Computed values

initially clean Al(100) with 12.6 Cl atoms added per nm², recoil ejection of AlCl from the surface, kick along the outward normal to the group fragment of 1 Al and 1 Cl as a whole with ligands that it shared with its neighbours, which has 4 Al-Al and 1 Cl-Al bonds to the surface and whose Al lies 3.74 Å below the highest atom, 1.27 nm² cell at 0 K, one trajectory after a recoil of 5.922 eV by r2SCAN molecular dynamics -> rise of the fragment of 1 Al and 1 Cl (at 113.7 fs) 3.51 Å, rise of the fragment of 1 Al and 1 Cl (at 135.8 fs) 4.00 Å, rise of the fragment of 1 Al and 1 Cl (at 161.96 fs) 4.50 Å, rise of the fragment of 1 Al and 1 Cl (at 200.39 fs) 5.04 Å, rise of the fragment of 1 Al and 1 Cl (at 247.09 fs) 5.52 Å